| compound | symmetry | case | theory | result |
|---|---|---|---|---|
| IrGa3 | P42/mnm | 193Ir Mössbauer spectrum | DFT-r2SCAN | Mössbauer quadrupole splitting of iridium 0.75 mm/s; Vzz(Ir) 4.53 ×10²¹ V/m²; EFG asymmetry parameter η at the Ir site 0.64 |
| Ba6AgAu2 | Pnnm | 197Au Mössbauer spectrum | DFT-r2SCAN | Mössbauer quadrupole splitting of gold -0.23 mm/s; Vzz(Au) -2.10 ×10²¹ V/m²; EFG asymmetry parameter η at the Au site 0.56 |
| Ba8PtAu2In | P2/m, #10 | 197Au Mössbauer parameters | DFT-r2SCAN | Mössbauer quadrupole splitting of gold 0.35 mm/s; Vzz(Au) 3.15 ×10²¹ V/m²; EFG asymmetry parameter η at the Au site 0.53 |
| Sc6Ru5Au | Immm, #71 | 197Au Mössbauer parameters | DFT-r2SCAN | Mössbauer quadrupole splitting of gold 0.55 mm/s; Vzz(Au) 5.14 ×10²¹ V/m²; EFG asymmetry parameter η at the Au site 0.25 |
| NbPd6Au2 | P4_2/mnm, #136 | 197Au Mössbauer parameters | DFT-r2SCAN | Mössbauer quadrupole splitting of gold -1.14 mm/s; Vzz(Au) -10.7 ×10²¹ V/m²; EFG asymmetry parameter η at the Au site 0.23 |
| V12IrPt3 | Pmmm, #47 | 193Ir Mössbauer parameters | DFT-r2SCAN | Mössbauer quadrupole splitting of iridium 0.04 mm/s; Vzz(Ir) 0.25 ×10²¹ V/m²; EFG asymmetry parameter η at the Ir site 0.41 |
| Mg3Ir3Zn2B | P-62m, #189 | 193Ir Mössbauer parameters | DFT-r2SCAN | Mössbauer quadrupole splitting of iridium 0.67 mm/s; Vzz(Ir) 3.93 ×10²¹ V/m²; EFG asymmetry parameter η at the Ir site 0.80 |
| InIrO4 | P2_1/c, #14 | 193Ir Mössbauer parameters | DFT-r2SCAN | Mössbauer quadrupole splitting of iridium 5.21 mm/s; Vzz(Ir) 30.9 ×10²¹ V/m²; EFG asymmetry parameter η at the Ir site 0.76 |
| Y3IrAgAuIn3 | P-6 | 193Ir Mössbauer spectrum | DFT-r2SCAN | Mössbauer quadrupole splitting of iridium 6.70 mm/s; Vzz(Ir) 43.5 ×10²¹ V/m²; EFG asymmetry parameter η at the Ir site 0.00 |
| IrI3 (iridium triiodide) | C2/m, #12 | 193Ir Mössbauer parameters | r2SCAN+rVV10 | Mössbauer quadrupole splitting of iridium 0.62 mm/s; Vzz(Ir) 4.04 ×10²¹ V/m²; EFG asymmetry parameter η at the Ir site 0.05 |
| Na6PdAu2 | R-3m | 197Au Mössbauer spectrum | DFT-r2SCAN | Mössbauer quadrupole splitting of gold -2.27 mm/s; Vzz(Au) -21.4 ×10²¹ V/m²; EFG asymmetry parameter η at the Au site 0.00 |
| SrAu2Bi4 | Cmmm, #65 | 197Au Mössbauer parameters | r2SCAN+rVV10 | Mössbauer quadrupole splitting of gold -1.53 mm/s; Vzz(Au) -14.4 ×10²¹ V/m²; EFG asymmetry parameter η at the Au site 0.02 |
| ZrRhAu2 | I4/mmm, #139 | 197Au Mössbauer parameters | DFT-r2SCAN | Mössbauer quadrupole splitting of gold -0.74 mm/s; Vzz(Au) -6.98 ×10²¹ V/m²; EFG asymmetry parameter η at the Au site 0.00 |
| La3Au2Zn9 | Immm, #71 | 197Au Mössbauer parameters | DFT-r2SCAN | Mössbauer quadrupole splitting of gold 2.05 mm/s; Vzz(Au) 17.6 ×10²¹ V/m²; EFG asymmetry parameter η at the Au site 0.79 |
| KAuSe | Cmcm | 197Au Mössbauer spectrum | r2SCAN+rVV10 | Mössbauer quadrupole splitting of gold -5.05 mm/s; Vzz(Au) -47.6 ×10²¹ V/m²; EFG asymmetry parameter η at the Au site 0.09 |
| AuSbPo | C2/c, #15 | 197Au Mössbauer parameters | r2SCAN+rVV10 | Mössbauer quadrupole splitting of gold 2.48 mm/s; Vzz(Au) 22.0 ×10²¹ V/m²; EFG asymmetry parameter η at the Au site 0.62 |